Computed values

## zb-Al0.67Sc0.33N with 8.33% As on the anion sublattice, stress-free, one quasi-random Al32Sc16N44As4 cell
r2SCAN meta-GGA results
remark: not checked against measurements
cell length a: 4.630 Å

## h-BN-like Zn0.67Mg0.33O with 4.17% La and 2.08% compensating vacancies on the cation sublattice, constrained to be planar, stress-free, one quasi-random Zn29Mg16La2O48 cell
r2SCAN meta-GGA results
remark: not checked against measurements
cell length a: 3.479 Å
c lattice parameter: 4.404 Å

## zinc blende Zn0.67Mg0.33O with Sr on 4.17% of the cation sites, stress-free, one quasi-random Zn30Mg16Sr2O48 cell
DFT (PBEsol) results
remark: not checked against measurements
cell length a: 4.589 Å

## layered hexagonal (held flat) GaN with Sr on 12.5% of the cation sites and Zr on 12.5% of the cation sites, stress-free, one quasi-random Ga36Sr6Zr6N48 cell
r²SCAN+rVV10 results
remark: not checked against measurements
cell length a: 3.480 Å
c lattice parameter: 4.778 Å